Computed values

LAK ΔSCF on r2SCAN geometries gives an O atom (neighbours Ga at 1.82 Å (which has 4 O), Zn at 1.97 Å (4 O), In at 2.19 Å (5 O)) in non-crystalline In–Ga–Zn oxide with [In]:[Ga]:[Zn] = 2:1:3 (defect-free, quenched sample 4) (remark: not checked against measurements; a learned potential made the glass) a core-level O 1s binding-energy shift (relative to its element's mean in the defect-free film) of 0.04 eV.
HSE06 on r2SCAN geometries gives an O atom (bonded to 3 In; 1.83 Å from the defect) at interstitial H (charge +1; as a hydroxyl; nearest metals In at 2.5 Å, In at 2.6 Å, In at 2.7 Å, In at 2.8 Å and In at 3.0 Å) in In2O3 in the amorphous phase (remark: such values missed their lab check; a learned potential made the glass) a quadrupole coupling C_Q of ¹⁷O of 4.00 MHz.
rev-vdW-DF2 predicts that an ordered monolayer of the thiol C6H5F9S (R-SH → RS* + H*, R = 1H,1H,2H,2H-perfluorohexyl, H* on a surface anion) on pristine AlN(10-10) (2.16 molecules per nm², 1 per cell) (remark: this kind of calculation missed its lab check; such tilts were far too large) has a tilt of the tails from the surface normal of 65 degrees.
r2SCAN ΔSCF on r2SCAN+rVV10 geometries predicts that a C atom (bonded to 2 F and C) of intact adsorbed hexafluorobutadiene on bare β-Si3N4 (0001) surface (coverage 0.67 per nm²) (remark: its lab check passed, but had no case like this; the surface is metastable, as it has a lower form; at best metastable, as a reacted form is lower; less sure, as electrons probably drifted into a level that the hole pulls down) has a core-level C 1s binding energy (from the vacuum level of the adsorbate-free surface, calibrated to one measured line) of 296.48 eV.
RPBE on r2SCAN+rVV10 geometries gives tetragonal P4mm PbTiO3 (001) grown on a SrO-terminated SrRuO3(001) bottom electrode and capped with a Pd(001) top electrode, in short circuit (17 cation planes thick, ending in TiO2, cubic perovskite SrRuO3 and fcc Pd strained to fit the film, abrupt single-domain model, polarized away from the top interface) (remark: not checked against measurements; carriers spilled into the film in r2SCAN+rVV10, so barriers and fields reflect a pinned band edge, not the interface) an out-of-plane electric field in the film (negative if it opposes the polarization) of -3.6 MV/cm.
LAK on r2SCAN geometries predicts that an O atom (neighbours Zn at 2.00 Å (which has 4 O), In at 2.09 Å (4 O), Zn at 2.11 Å (4 O), In at 2.30 Å (6 O); 2.69 Å from the defect) at an O vacancy (charge +2; the missing O was bonded to 2 In and 2 Zn; nearest metals Zn at 2.1 Å, In at 2.2 Å, In at 2.3 Å, Zn at 2.4 Å and Zn at 3.2 Å) in non-crystalline In–Ga–Zn oxide with [In]:[Ga]:[Zn] = 5:1:6 (remark: such values missed their lab check; a learned potential made the glass; the sign means little, as η is near 1) has a quadrupole coupling C_Q of ¹⁷O of 2.76 MHz and a field-gradient asymmetry η of 0.91.
PBEsol ΔSCF on r2SCAN+rVV10 geometries gives a C atom (bonded to H, N and C; one of 2 alike) of intact adsorbed pyridine on hydroxylated monoclinic HfO2(001), with 7.6 bridging OH per nm² (coverage 0.95 per nm²) (remark: not checked against measurements) a core-level C 1s binding-energy shift (relative to C bonded to H, N and C in gaseous pyridine) of -0.33 eV.
HSE06 on r2SCAN geometries gives an In atom (neighbours O at 2.08, 2.08, 2.21, 2.24, 2.32 and 2.45 Å; nearest metal Zn at 2.96 Å; 7.18 Å from the defect) at an O vacancy holding one H (charge 0; as H on metal; the missing O was bonded to 2 Ga and 1 Zn; nearest metals Ga at 1.5 Å, Zn at 2.0 Å, In at 3.0 Å, Zn at 3.2 Å and Zn at 3.3 Å) in non-crystalline In–Ga–Zn oxide with [In]:[Ga]:[Zn] = 1:1:2 (remark: not checked against measurements; a learned potential made the glass; this method's Ga and In couplings were 30 to 70% too small in two measured radicals; the isotropic part lacks core polarization; this form is never the stable one in HSE06) an isotropic ¹¹⁵In hyperfine coupling of 59.4 MHz, a principal ¹¹⁵In hyperfine value (smallest in size) of 57.4 MHz, a principal ¹¹⁵In hyperfine value (middle in size) of 57.5 MHz and a principal ¹¹⁵In hyperfine value (largest in size) of 63.3 MHz.
r2SCAN+rVV10 predicts that the removal of one surface atom as TiF4(g) on otherwise bare anatase TiO2(001) slab carrying 3.1 adsorbed HF per nm² (1.28 nm² cell) (remark: not checked against measurements; a rebuilt layer, which a real surface needn't reach; an upper bound; the starting surface has a lower form) has a removal energy (at the easiest site found, with any ligands taken from the surface) of 6.36 eV.
ωB97M-V/SMD//B3LYP-D4 predicts that the first intermediate of Ge–O bond scission in Ge(OH)3-OGe(OH)3 (GeO2 cluster model) by aqueous HF2⁻ (1 further explicit water, etchant at 1 mol/L, associative path; at this point: adduct) has a Ge-O Wiberg bond order (bond to the leaving group) of 0.52, an intrinsic atomic orbital charge on the central Ge of 1.77 e, an intrinsic atomic orbital charge on the leaving O of -0.92 e and a Ge-F Wiberg bond order (new bond) of 0.48.
RPBE gives an ordered alloy with Mn on 1 of 16 Cu sites in Cu (Fm-3m) (neutral Cu15Mn cell of symmetry Im-3m) a mean lattice constant a (of the host's cell) of 3.691 Å.
ωB97X-D3(BJ) gives the gas-phase conversion of IrH3F3 to IrH4F2 via protonolysis by H2 with release of HF (remark: a species has a lower, rearranged form) a Ir-H distance (new bond in the first product) of 1.64 Å, a Ir-H Mayer bond order (new bond in the first product) of 0.79 and a Hirshfeld charge on the Ir in the first product of 0.41 e.